DFT results

According to PBEsol, MoW2Ta2 (Cm) has a volume of 16.3 Å³/atom. At the PBEsol level, GeSiO4 (C2) shows a volume of 15.8 Å³/atom. At the PET-OMat-S (machine-learned potential) level, Rb3CsBr2I2 (I4mm) shows a volume of 42.7 Å³/atom. At the MACE-MPA-0 (machine-learned potential) level, AgAu4 (R-3m) shows a volume of 18.0 Å³/atom.